Computed values

According to r2SCAN with independent particles and HSE06's gap, at 589 nm, orthorhombic cadmium metastannate (Pnma) (gap: HSE06, wavelength: 589, thickness: 500) has a sub-direct-gap refractive index n(589 nm) of 2.10 and an optical birefringence at λ = 589 nm (provided ħω is below the direct bandgap) of 0.005.

At the r2SCAN level, hexagonal Ag₅Na (P6/mmm) shows an average volume per atom of 20.6 Å³ per atom.

According to r2SCAN+rVV10, In3Se4 (R-3m) has an E_f of -0.59 eV/atom.

At the r2SCAN level, V6CoPd (Pm-3) shows an E_f of -0.14 eV/atom.

According to r2SCAN, orthorhombic Eu₂Si (Pnma) has an E_f of -0.54 eV/atom.

At the the study of doping limits (r2SCAN, against HSE06's band edges) level, zinc-blende ZnSe (F-43m) shows a Fermi-level limit for hole doping, measured upward from the top of the valence band of -0.47 eV and a CBM energy minus n-type Fermi-level pinning energy of -0.147 eV.

According to r2SCAN, interstitial He in Zr3GaC (Cmcm) has an Eb of one added He atom of -2.18 eV, a ΔV_rel(He_i) of 2.1 Å3 and a M_tot(host cell + one He atom) − M_tot(host cell) of 0.00 μ_B.

At the r2SCAN level, orthorhombic BaLu₂O₄ (Pnma) shows an average volume per atom of 14.9 Å³ per atom.

At the r2SCAN level, shandite-type Ni3Sn2S2 (R-3m) shows an E_f of -0.39 eV/atom.

At the r2SCAN+rVV10 level, 1T-platinum disulfide (P3̄m1) shows an elastic shear modulus of 35 GPa and a Young's modulus of 86 GPa.

According to r2SCAN, monoclinic Ag₄In₄O₃₂Se₇Te(101̄) surface (Cm) has a surface energy per unit area of 0.38 J/m².

According to r2SCAN, tetragonal Ir₈Mn (I4/mmm) has an energy cost of the most favourable interchange of two atoms of different species of -0.09 eV.

At the r2SCAN level, tetragonal Ti₂Zn₃(121) surface (P4/m) shows an E_vac − EF of 4.22 eV.

At the r2SCAN level, Ga at infinite dilution in tetragonal FeGe₅Mn₂ (P4̄n2) shows an enthalpy of dissolution per Ga atom of -0.29 eV, a ΔH_sol(Ga) at saturation of -0.15 eV, a misfit volume of Ga of 1.8 Å3 and a ΔH_sol(saturation) − ΔH_sol(elemental reference) of 0.15 eV.

At the the study of adsorption in HSE06 (starting from r2SCAN's structures) level, the (001) surface of NaLaMgWO6 (C2/m) shows an adsorption energy E_ads of OH calculated with the HSE06 hybrid functional of 1.83 eV.

At the r2SCAN level, monoclinic Nb₂SeTe₂ (C2/m) shows an elastic shear modulus of 38 GPa and a Young's modulus of 91 GPa.

At the r2SCAN+D4 level, trigonal HfSeTe (P3m1) shows an interlayer slip barrier per unit area of 1.89 meV/Å^2 and an interlayer sliding barrier (at the harder gap if there are two) of 1.89 meV/Å^2.

At the r2SCAN level, monoclinic LaNb₂O₆ (C2/m) shows a crystal density of 5.45 g cm⁻³, a decomposition energy (negative if stable) of 70 meV/atom, a cohesive energy per atom of 6.90 eV/atom and a DOS at the Fermi level of 0.08 per eV per atom.

According to HSE06, cubic CsO₃Pa (Pm3̄m) has a calculated direct band gap of 4.95 eV.

At the r2SCAN+rVV10 level, an interstitial S atom (Sᵢ) in monoclinic SbSc₅Te₅ (C2/m) shows an Eb of one added S atom of -0.07 eV, a ΔV_rel(S_i) of 26.7 Å3 and a M_tot(host cell + one S atom) − M_tot(host cell) of 0.00 μ_B.

According to r2SCAN+rVV10, tetragonal Ge₂Ni₁₁Te₄ (P4mm) has an exfoliation energy of 29.78 meV/Å^2.

According to r2SCAN, orthorhombic Pt₂Se (Pnma) has an E_f of 0.02 eV/atom.

According to HSE06, triclinic La₁₇O₃₆Sn₆V (P1) has a calculated electronic band gap of 3.01 eV.

At the r2SCAN level, orthorhombic Co₆FeMn₅(010) surface (Cmmm) shows a surface energy per unit area of 2.41 J/m².